Q: What does PBEsol, Reuss's bound at 300 K give for L12 YTl3?
A: The Reuss bulk modulus at 300 K by PBEsol is 52.2 GPa.

Q: What does rev-vdW-DF2 give for BeHfF6 (space group P1)?
A: The formation energy is -3.61 eV per atom.

Task: estimate the DFT-PBEsol result for B2 OsSi.
Answer: resistivity at 300 K of a square wire 8 nm wide 17.5 μΩ cm

Q: What does DFT-r2SCAN give for ThMo2Si2C (space group P4/mmm)?
A: The magnetic moment is 0.00 μB per atom.

Task: estimate the DFT-HSE06 result for CuScSe2 (space group C2/m).
Answer: calculated band gap 1.54 eV

Q: What does DFT-HSE06 give for LaCuZnAsP (space group P3m1)?
A: The calculated band gap is 0.50 eV.

Task: estimate the r2SCAN's bands fitted to HSE06's (with spin-orbit coupling) result for CaAl2Se4 (space group R-3m) (temperature: 300, bands: hse06, carriers: holes, doping: 19).
Answer: band gap of the bands used, in HSE06 with spin-orbit coupling 1.67 eV

Q: What does DFT-r2SCAN give for Ca2AgAl3 (space group R-3m)?
A: The formation energy is -0.35 eV per atom.